First-principles data

crystal  case  method  remark  result
bare Ru(0001)  reaction [C2H5O]* + Hf(OtBu)4 → OtBu* + [C2H5O]Hf(OtBu)3 (Hf(OtBu)4 = tetrakis(tert-butoxo)hafnium) at a full inhibitor layer of ethanol (bound by EtOH → C2H5O* + ½ H2; 5.7 per nm²), less one molecule per cell,, 1.57 nm² cell  rev-vdW-DF2//r2SCAN+rVV10  not checked against measurements; the separated products may be too high  reaction energy between isolated reactants and isolated products 0.61 eV
MoO2I2* → MoO2I* + I* on Mo(110) precovered with 10.7 O/nm²  1.12 nm² cell  optB88-vdW//rev-vdW-DF2  this method puts whole depositions too far uphill; the layer rearranges into a higher form than its reference, and a lower one may exist; it may split as it lands; the layer has a lower arrangement that the search missed  ΔE of reaction with adsorbates at infinite separation -0.60 eV